* Cd2AsI, 2D sheet: LDA (remark: doubtful) electron affinity 4.32 eV
* cobalt ditelluride, 2D sheet: rev-vdW-DF2 lattice constant a 3.595 Å, mean distance to the nearest neighbour 2.543 Å, height between the outermost atoms 2.939 Å